Computed values

formula; symmetry; case; theory; remark; result
InP; F-43m; under a constant hydrostatic pressure of 4 GPa, in shear on (111) along [11-2], other stresses relaxed, stress and strain counted from the hydrostatic state; RPBE; -; "Cauchy shear stress at 21% shear strain 3.18 GPa; Cauchy shear stress at 24.5% shear strain 3.40 GPa; Cauchy shear stress at 28% shear strain 3.56 GPa; Cauchy shear stress at 31.5% shear strain 3.64 GPa; Cauchy shear stress at 35% shear strain 3.64 GPa; Cauchy shear stress at 38.5% shear strain 3.52 GPa"
the reaction AlHF* → AlF* + H* on Al/Rh-terminated RhAl(110); -; -; optB88-vdW//rev-vdW-DF2; "the same calculation in rev-vdW-DF2 missed its lab check; a bond is so stretched that an adsorbate may be little more than its pieces"; energy barrier for the surface reaction from the adsorbed initial state 0.02 eV
TiN(001)/m-ZrO2(010)/TiN(001) stack; -; mean line of the regular N atoms inside the electrode in a stack; PBEsol ΔSCF on r²SCAN geometries; "one small model of the interface; the stack has a lower, rebuilt form"; N 1s core-level binding energy referenced to EF and calibrated against one experimental peak 397.26 eV
the reaction cyclo[C(CH3)CH2CH2CH2CH2]* → cyclo[C(CH3)CH2CH2CH2CH]* + H* on Ru(0001); -; -; r²SCAN+rVV10//rev-vdW-DF2; the same calculation in rev-vdW-DF2 missed its lab check; energy barrier for the surface reaction from the adsorbed initial state 0.33 eV
ceria (CeO2); Fm-3m; interstitial F; DD-RSH-CAM; -; nearest-neighbour F–O distance, charge state -1 2.46 Å
homogeneous gas-phase protolytic reaction between Ni(CH2CHCH2)2 and N2H4 producing Ni(CH2CHCH2)(NH2NH) and CH3CHCH2; -; -; transition-state theory with Eckart tunneling on PW6B95-D3(BJ)//ωB97X-D3(BJ); the same calculation in ωB97M-V missed its lab check on rates; "base-10 logarithm of the limiting high-pressure rate constant k∞ in cm³ molecule⁻¹ s⁻¹ at 100 °C -23.8; base-10 logarithm of the limiting high-pressure rate constant k∞ in cm³ molecule⁻¹ s⁻¹ at 200 °C -21.8; base-10 logarithm of the limiting high-pressure rate constant k∞ in cm³ molecule⁻¹ s⁻¹ at 300 °C -20.5; base-10 logarithm of the limiting high-pressure rate constant k∞ in cm³ molecule⁻¹ s⁻¹ at 400 °C -19.5"
gas-phase dissociative ionization e⁻ + GaMe2(CH2tBu) → GaMe(CH2tBu) + CH3⁺ + 2 e⁻; -; -; PBE0-D3(BJ)//ωB97X-D3(BJ); not checked against measurements; thermodynamic threshold energy at 0 K 13.08 eV
a-Ta2O5 with a surface OH coverage of 4.7 per nm²; -; reaction O-H* + Ru(EtCp)2 → O-Ru(EtCp)* + EtCpH (Ru(EtCp)2 = bis(ethylcyclopentadienyl)ruthenium), surface cell area 1.27 nm²; r²SCAN+rVV10; "one patch of a glass that a learned potential made; the slab has a lower form"; ZPE correction to the transition-state energy, relative to the separated reactants 0.03 eV
SiMe3(NMe2) adsorbed on Si(110), with one H on each top Si atom; -; adsorbed without dissociation, 0.80/nm²; r²SCAN+rVV10; not checked against measurements; E_slab+ads − E_slab − E_ads,free -0.42 eV
reaction of the H2PO4⁻ anion with Si(OSiH3)F2–OSiH3 (model compound for SiO2) that cleaves the Si–O linkage in water; -; 1 M etchant, 3 more waters treated explicitly, associative channel; ωB97M-V/SMD//B3LYP-D4; this method missed its lab check; "gas-phase electronic component of the free-energy barrier at 25 °C -148.5 kJ/mol; solvation contribution to the Gibbs free energy of activation (implicit solvent, 25 °C) 116.7 kJ/mol; contribution of the zero-point energy change to the free energy of activation at 25 °C 7.1 kJ/mol; thermal enthalpy term ΔH‡_therm of the Gibbs energy of activation at 25 °C -3.6 kJ/mol; −TΔS‡ at 25 °C 66.8 kJ/mol"
wurtzite-structure GaN containing 4.17 at.% magnesium and 4.17 at.% hafnium relative to total cations; -; σ = 0, monodomain, single SQS configuration, Ga44Mg2Hf2N48; r²SCAN+rVV10; -; "electronic (clamped-ion) part of the piezoelectric coefficient e33 -0.86 C/m²; e33, ionic part 1.80 C/m²; clamped-ion elastic stiffness C33 444 GPa"
gas-phase reaction PtO2 → Pt + O2; -; -; r²SCAN-D4//PBE0-D3(BJ); the same calculation in ωB97M-V missed its lab check on main-group barriers; activation enthalpy ΔH‡ at 298 K, one step 392.9 kJ/mol
HCO adsorbed on Al/Co-terminated CoAl(110); -; -; r²SCAN+rVV10//rev-vdW-DF2; "the same calculation in rev-vdW-DF2 missed its lab check; the slab's lower magnetic state isn't used"; energy of formation from CH4(g), H2O(g) and H2(g) 0.87 eV
elementary step CH3CH2CH2C* + * → CH3CH2CHC* + H* on Pt(111); -; -; rev-vdW-DF2; not checked against measurements; energy of reaction with all species adsorbed separately 0.13 eV
wurtzite GaN; P63mc; Zr on Ga's site, charge +1, no free-carrier scattering, averaged over directions; PBEsol (partly with r²SCAN force constants) + T-matrix and Boltzmann transport; "the same calculation in r2SCAN missed its lab check on dopants that give free carriers; the defect's scattering is probably a little low; from a small supercell, whose images affect the defect strongly"; "κph (T = 300 K, n_def = 1 × 10¹⁷ cm⁻³) 224 W/m-K; lattice thermal conductivity κL (300 K, 1e18 defects/cm³) 223 W/m-K; κph (T = 300 K, n_def = 1 × 10¹⁹ cm⁻³) 209 W/m-K; lattice thermal conductivity at 300 K for a defect concentration of 1 × 10²⁰ cm⁻³ 145 W/m-K; lattice thermal conductivity at 300 K for a defect concentration of 1 × 10²¹ cm⁻³ 55.9 W/m-K"
amorphous form of InGaZnO4; -; "Zn atom (neighbours O at 1.89, 1.95 and 2.04 Å; H at 1.74 Å; nearest metal Ga at 3.02 Å; 1.74 Å from the defect) at an O vacancy holding one H (charge -1; as H on metal; the missing O was bonded to 1 In and 2 Zn; nearest metals Zn at 1.9 Å, In at 2.2 Å, Zn at 2.4 Å, Ga at 3.0 Å and Zn at 3.5 Å)"; HSE06 on r²SCAN geometries; "such values missed their lab check; a learned potential made the glass; metals trap two of the electrons, and in HSE06 such forms are almost never as stable as charge +1"; "⁶⁷Zn C_Q 23.5 MHz; EFG tensor asymmetry 0.33"